DFT results

formula & space group & functional & remark & energy of formation [eV/atom] & measured \\
\hline
orthorhombic nickel monosilicide & Pmmn & DFT (PBE) & doubtful: it includes the strain energy of another functional's geometry & -0.45 & NiSi (Pnma): formation enthalpy -85.3 kJ/mol (298 K) \\
Fe4CoPt2Ni & Cm & DFT (PBEsol) & - & -0.09 & - \\
orthorhombic CdZnGeO₄ & Imma & DFT (PBEsol) & - & -1.49 & - \\
monoclinic CoNiGeSi & P2₁ & DFT-LDA & doubtful: it includes the strain energy of another functional's geometry & -0.32 & - \\
monoclinic BiSb₃SeTe₅ & Cm & r2SCAN meta-GGA & doubtful: it includes the strain energy of another functional's geometry & -0.16 & - \\
monoclinic NaP₂BiSe₆ & P2₁ & DFT (PBEsol) & doubtful: it includes the strain energy of another functional's geometry & -0.34 & - \\
rhombohedral Sb₃As₅ & R3m & SevenNet-l3i5 (machine-learned potential) & - & 0.00 & - \\
orthorhombic Y₂Sc₂AlPN₄ & Imm2 & DFT (PBEsol) & - & -1.48 & - \\
monoclinic Hf₂ZrGeSi₂N₈ & C2 & r2SCAN+rVV10 & doubtful: it includes the strain energy of another functional's geometry & -1.35 & - \\
Fe6Co4NiPt & C2/m & DFT (PBE) & doubtful: it includes the strain energy of another functional's geometry & -0.02 & - \\
orthorhombic Co₄HfZrSi₄ & Cmmm & DFT (PBE) & - & -0.76 & - \\
monoclinic PdPt₃Ge₂Si₂ & Pm & DFT (PBEsol) & - & -0.61 & - \\
monoclinic Ta₃Nb₃C₂N₄ & Cm & PET-OMat-S (machine-learned potential) & - & -0.84 & - \\
trigonal RuCo₂ & P3̄m1 & AM05 & doubtful: it includes the strain energy of another functional's geometry & 0.21 & - \\
tetragonal LaMn₂Si₂ & I4/mmm & DFT (PBE) & - & -0.55 & - \\
monoclinic GePb₃C₃Sn & Cm & PET-OMAD-S (machine-learned potential) & - & 1.14 & - \\
In6Al & C2/m & DFT (PBE) & - & 0.06 & - \\
rhombohedral Hg₂Zn₈SeS₅Te₄ & R3m & PBE+D3 & doubtful: it includes the strain energy of another functional's geometry & -0.37 & - \\
monoclinic Co₃NiGe₂ & Pm & SCAN & doubtful: it includes the strain energy of another functional's geometry & -0.17 & - \\
3C-aluminium nitride & - & DFT (PBEsol) & - & -1.48 & AlN (P63mc): formation enthalpy -76.5 kcal/mol, or -1.66 eV/atom (298 K) \\
monoclinic Hf₄ZrTi₂IrSi₈ & Pm & AM05 & doubtful: it includes the strain energy of another functional's geometry & -0.81 & - \\
rhombohedral scandium sesquioxide & R3̄c & r2SCAN meta-GGA & - & -3.84 & Sc2O3 (Ia-3): formation enthalpy -1908.7 kJ/mol (298 K) \\
InGaN2 & Cm & MACE-MPA-0 (machine-learned potential) & - & -0.21 & - \\
Ba2GeSi & Amm2 & MACE-MPA-0 (machine-learned potential) & - & -0.50 & - \\